Calculated properties

At the B2GP-PLYP-D3(BJ)//ωB97X-D3(BJ) level, the loss of Cl⁻ from FeCl2(CO)3 on gas-phase electron attachment to leave neutral FeCl(CO)3 (remark: not checked against measurements; a ground state's spin is unsure) shows a thermodynamic threshold energy at 0 K of -1.38 eV.

According to ωB97M-V//ωB97X-D3(BJ), the gas-phase dissociative electron attachment e⁻ + HfCpH2 → HfCpH + H⁻ (remark: not checked against measurements; a ground state's spin is unsure; spin-contaminated; a structure keeps a stray imaginary mode) has a thermodynamic threshold energy at 0 K of 2.34 eV.

According to PBE0-D3(BJ)//ωB97X-D3(BJ), the gas-phase DEA reaction TeHCl + e⁻ → TeCl⁻ + H (remark: not checked against measurements) has a thermodynamic threshold energy at 0 K of 0.24 eV.

At the ωB97M-V//ωB97X-D3(BJ) level, the gas-phase dissociative electron attachment e⁻ + GaF3(PMe3) → GaF2(PMe3)⁻ (as loosely held pieces) + F (remark: not checked against measurements) shows a thermodynamic threshold energy at 0 K of 3.44 eV.